At the rev-vdW-DF2 level, a layer of atomic F on the Al/Ni-terminated NiAl(110) surface (5.7 F atoms/nm²) (remark: this method missed its lab check on pure metals) shows a mean adsorption energy per F atom, F taken from gaseous HF minus ½ H₂, negative if exothermic of -1.11 eV.